Simulation summary

B2 FeRh(110) surface, film thickness 6.3 Å by r2SCAN => work function Φ 4.83 eV
platinum nickel germanide (PtNiGe2) in Pmn2_1, orthorhombic, (100) facet, film thickness 3.6 Å by vdW-DF-cx => average DOS within approximately ±0.4 eV of the Fermi level 0.476 states/eV per atom
MgSiN2(11-20) surface in R3m, rhombohedral, film thickness 6.2 Å by HSE06@PBE => ionization energy 5.89 eV
cadmium mercury telluride (CdHg2Te3) in P3m1, trigonal, neutral point defect V_Te (next to 1 Cd and 3 Hg), 24 atoms per supercell, pure elements as reference by PBEsol => ΔEf 1.45 eV
rock-salt ZnO(001) surface in Fm-3m, cubic, film thickness 8.5 Å by MS2 (remark: doubtful: it includes the strain energy of another functional's geometry) => surface energy γ 0.77 J/m^2
nickel selenide (NiSe) in P4/nmm, tetragonal, 2D slab, 2 layers thick by PBE+D3(BJ) => work function Φ 4.86 eV
CdI2-type HfS2, 2D slab, 4 layers thick by r2SCAN => ionization energy 6.60 eV
ruthenium nickel germanide (RuNiGe2) in P2_1/m, monoclinic by PET-OMat-S (machine-learned potential) => average volume per atom 14.5 Å³ per atom
ordered Zn0.25Cd0.75S in P-43m, cubic by PET-OMat-S+D3(BJ) (machine-learned potential) => ΔH_mix relative to ZnS (F-43m) and CdS (F-43m) 10.22 meV atom⁻¹
Ti-Ta-Ru compound TiTa2Ru3 in P4/mmm, tetragonal by PET-OMat-S (machine-learned potential) => enthalpy of formation -0.45 eV atom⁻¹
Ru2GaP in P21 by PBEsol => minimum interatomic distance 2.299 Å
yttrium gallium vanadium oxide (Y2GaVO7) in Cm, monoclinic, neutral point defect v_Y, 33 atoms per supercell, pure elements as reference by PBEsol => ΔEf 14.34 eV
Zr-Sc-Ag compound ZrScAg6 in P-6m2, hexagonal by PBEsol => average volume per atom 17.9 Å³ per atom
Fe3Co2Al in P4/mmm, (110) surface, 3.9 Å film by EAM (force field) => surface energy γ 1.63 J/m^2
yttrium scandium indium nitride (YScInN3) in C2/m, monoclinic, (100) facet, film thickness 4.9 Å by PBEsol => average nearest-neighbor distance 2.248 Å, vertical distance between the film's topmost and bottommost nuclei 3.394 Å, minimum interatomic distance 2.144 Å
GaAl2PAs2(010) surface in Imm2, orthorhombic, film thickness 12.0 Å by HSE06@PBE => calculated energy gap 1.80 eV
titanium carbide (TiC) in P6_3/mmc, hexagonal, (10-10) facet, film thickness 6.2 Å by SevenNet-0 (machine-learned potential) => surface energy γ 2.06 J/m^2; vs lab value: TiC (Fm-3m): mean surface energy = 1.19 J/m² (face)
PdPTe in Cm, (010) surface, 5.4 Å film by LDA => average DOS within approximately ±0.2 eV of the Fermi level 0.610 states/eV per atom
Zn2PBr in R3m, sheet, 1 layer by HSE06 => calculated minimum direct energy gap 1.275 eV
Ge3CSi6 in Cm, monoclinic by PBE (remark: doubtful: the cell and its end members may not have kept one structure) => ΔH_mix relative to Ge2Si3 (Cm) and C2Si3 (Cm) 39.27 meV atom⁻¹
cubic TlI(110) surface, film thickness 8.9 Å by PET-MAD-S 1.6 (machine-learned potential) => surface energy γ 0.16 J/m^2
TiSe in P63/mmc, (10-10) surface, 11.6 Å film by PBEsol => average DOS within approximately ±0.2 eV of the Fermi level 0.899 states/eV per atom
ordered Mg0.6Zn0.4O(100) surface in C2/m, monoclinic, film thickness 17.3 Å by LDA => CBM depth below vacuum 3.94 eV
WMoS2Te2 in P3m1, trigonal by rev-vdW-DF2 => lattice constant a 3.349 Å, lattice constant c 13.29 Å
NaSb3F10 in P6_3, hexagonal, neutral point defect V_F (site 2 of 4), 28 atoms per supercell, pure elements as reference by PBE => ΔEf 4.61 eV
mercury zinc tin phosphide (HgZn2Sn3P6) in P-4m2, tetragonal, neutral point defect V_Sn (site 2 of 2), 24 atoms per supercell, pure elements as reference by MACE-MPA-0 (machine-learned potential) => ΔEf 4.11 eV
HfSSe in P3m1, trigonal, 2D slab, 1 layer thick by HSE06@PBE => calculated minimum direct energy gap 2.585 eV
Ti-Cd-Pb compound Ti2CdPb in I4/mmm, tetragonal, neutral point defect V_Pb, periodic cell with 32 atoms by r2SCAN => average DOS within approximately ±0.4 eV of the Fermi level 0.909 states/eV per atom
Ge2CO2 in I-4m2, neutral C vacancy, 25-atom cell, from the pure elements by LDA (remark: doubtful: it includes the strain energy of another functional's geometry) => ΔEf 1.26 eV
WSSe in R3m, rhombohedral, 2D slab, 3 layers thick by r2SCAN => direction-averaged hole mass mh (harmonic mean) 1.044 m0
silver aluminum chloride (AgAlCl4) in P-1, triclinic by PBE+D3(BJ) => electron band mass 0.40 m0
Pt2SSe2Te in P3m1, trigonal by PBE+D3(BJ) => compression modulus 75 GPa